Computed values

* zircon-type erbium phosphate, v_O center: DD-RSH-CAM (remark: further charges may be stable; 4f levels left out) transition level ε(0/2+) measured from the VBM 4.52 eV, transition level ε(0/2+) measured down from the CBM 5.60 eV, transition level ε(2-/0) measured from the VBM 8.48 eV, transition level ε(2-/0) measured down from the CBM 1.63 eV
* monoclinic CaO10S6Sb10 (C2/c, monoclinic), La_Ca center: DFT-HSE06 (remark: further charges may be stable; The perfect crystal gains by a distortion that a defect or a carrier set off in another calculation, so it is probably unstable at 0 K, and these numbers are for the undistorted form) transition level ε(0/+) measured from the VBM 2.44 eV, donor ionization energy (0/+) 0.07 eV
* K3AlP2 (P-1), S on P's site, site 2i at 0.41 0.41 0.96: r²SCAN+rVV10 with HSE06 band edges (remark: further charges may be stable) transition level ε(0/+) measured from the VBM 1.25 eV, donor ionization energy (0/+) 0.15 eV
* Na2CaZrSi2O7F2 (P21/c), Mg on Na's site, site 4e at 0.11 0.07 0.12: DFT-HSE06 transition level ε(0/+) measured from the VBM 5.92 eV, donor ionization energy (0/+) 0.81 eV
* rhombohedral LiSe2Tb (R-3m, rhombohedral), H_i center: DFT-HSE06 (remark: 4f levels left out) transition level ε(-/+) measured from the VBM 1.41 eV, transition level ε(-/+) measured down from the CBM 0.89 eV
* cubic magnesium germanide, v_Ge center: DD-RSH-CAM (remark: further charges may be stable) transition level ε(+/2+) measured from the VBM 0.45 eV, transition level ε(+/2+) measured down from the CBM 0.04 eV, transition level ε(0/+) measured from the VBM 0.49 eV, donor ionization energy (0/+) 0.00 eV
* A-type lanthana, N_O-Hf_La associate: DFT-r2SCAN (remark: the host may rearrange around Hf_La–N_O(+6); Hf_La–N_O(+6) may not be converged; Hf_La–N_O(+5) may not be converged) transition level ε(5+/6+) measured from the VBM 0.30 eV
* monoclinic SeTeZn2 (Cm, monoclinic), Al_Zn center, Wyckoff position 2a (0, 0, 0): DFT-HSE06 transition level ε(0/+) measured from the VBM 2.09 eV, donor ionization energy (0/+) 0.02 eV
* monoclinic HZO (HfZrO4) (Pc, monoclinic), v_O-Y_Hf associate, alloy with ordered site occupancy: PBE0 transition level ε(0/+) measured from the VBM 4.26 eV, acceptor ionization energy (-/0) 4.70 eV, transition level ε(3-/-) measured from the VBM 5.70 eV
* monoclinic KSb (P2_1/c, monoclinic), Ge_Sb center, 4e site (0.32, 0.6, 0.29): DFT-HSE06 transition level ε(0/+) measured from the VBM 0.29 eV, donor ionization energy (0/+) 0.94 eV, acceptor ionization energy (-/0) 0.88 eV, transition level ε(-/0) measured down from the CBM 0.35 eV
* orthorhombic beryllium silicon nitride (Pna2_1, orthorhombic), Al_Be center: r²SCAN with HSE06 band edges (remark: further charges may be stable) transition level ε(-/+) measured from the VBM 5.67 eV, transition level ε(-/+) measured down from the CBM 0.83 eV
* stannite Cu2ZnSiS4 (I-42m), N on S's site: r²SCAN with HSE06 band edges acceptor ionization energy (-/0) 0.91 eV, transition level ε(-/0) measured down from the CBM 1.64 eV
* beta-gallium(III) oxide (C2/m, monoclinic), Ti_Ga-Ca_Ga associate: DFT-r2SCAN transition level ε(0/+) measured from the VBM -0.09 eV
* LT-GePtTi, As_Ge center: DFT-HSE06 (remark: further charges may be stable) transition level ε(0/+) measured from the VBM 1.40 eV, donor ionization energy (0/+) 0.23 eV
* tetragonal Mg3N4SiSr (I4_1/a, tetragonal), P_Si center: DFT-HSE06 transition level ε(0/+) measured from the VBM 3.41 eV, donor ionization energy (0/+) 0.36 eV, acceptor ionization energy (-/0) 3.61 eV, transition level ε(-/0) measured down from the CBM 0.15 eV
* tetragonal Ag2BInS4 (I-4, tetragonal), Sn_In center: DD-RSH-CAM (remark: further charges may be stable) transition level ε(-/+) measured from the VBM 1.86 eV, transition level ε(-/+) measured down from the CBM 0.65 eV